We ran r2SCAN+rVV10 on Cs₃Ho₂TmSe₆ (C2/m) and found that its mean electron effective mass is 0.45 m_e.
We ran r2SCAN+rVV10 on Li2HgSnSe4 (I-42m) and found that its electrons per atom (filled shells, Hg 5d) is 10, its band centre from the valence band top (filled shells, Hg 5d) is -6.01 eV, its electrons per atom (filled shells, Sn 5s) is 1.2, its band centre from the valence band top (filled shells, Sn 5s) is -7.67 eV, its electrons per atom (filled shells, Sn 5p) is 2.0 and its electrons per atom (filled shells, Se 4p) is 4.9.
We ran HSE06 on ordered Cs₀.₅K₀.₅TiBr₄ (P-1) and found that its sizes of the largest moments within atomic spheres (Ti) is 0.83 μB.
We ran r²SCAN on IrPdPt2 (P4/mmm) and found that its mean Bader basin volume (Ir) is 14.4 Å³, its mean Bader basin volume (Pd) is 14.2 Å³ and its mean Bader basin volume (Pt) is 15.6 Å³.